At the revPBE level, tetragonal InGaN₂ in P4̄m2 (remark: doubtful: it includes the strain energy of another functional's geometry) shows an energy of mixing from GaN and InN in the F-43m structure of 52.46 meV/atom.